Calculated properties

| formula | symmetry | system | functional | remark | E$_{surf}$ [J/m²] | experimental value |
|---|---|---|---|---|---|---|
| hexagonal close-packed Ir(0001) | - | 6.7 Å film | r²SCAN | doubtful: it includes the strain energy of another functional's geometry | 2.42 | - |
| CaMnO3 | Pnma | (100) surface, 5.3 Å film | LAK | not the ground state; doubtful: it includes the strain energy of another functional's geometry | 1.24 | - |
| chalcostibite CuSbS2 | Pnma | (010) surface, 5.7 Å film | PET-MAD-S 1.6 (machine-learned potential) | - | 0.37 | - |
| Ti2NbN3 | I4/mmm | (001) surface, 6.5 Å film | PET-OMAD-S (machine-learned potential) | - | 1.34 | - |
| CrFeV$_2$(110) | P4/mmm | 8.1 Å film | SevenNet-l3i5 (machine-learned potential) | - | 2.62 | - |
| Hf$_2$S(10-10) | P6$_3$/mmc | 8.8 Å film | PBE | - | 2.04 | - |
| WC-type NbN | P-6m2 | (11-20) surface, 11.8 Å film | PBE | - | 2.84 | - |
| zinc-blende CdTe | F-43m | (110) surface, 9.1 Å film | PET-OMat-S (machine-learned potential) | - | 0.19 | - |
| bct Sn(100) | I4/mmm | 11.9 Å film | PBE | doubtful: it includes the strain energy of another functional's geometry | 0.43 | Sn (I41/amd): mean surface energy = 0.68 J/m² (polycrystal) |
| BNi$_2$(100) | I4/mcm | 9.9 Å film | PBEsol | doubtful: it includes the strain energy of another functional's geometry | 3.17 | - |
| LaNaS$_2$(110) | I4$_1$/amd | 4.1 Å film | PBE | doubtful: it includes the strain energy of another functional's geometry | 0.65 | - |
| CuLaSb$_2$(100) | P4/nmm | 4.3 Å film | PET-MAD-S 1.6 (machine-learned potential) | - | 0.72 | - |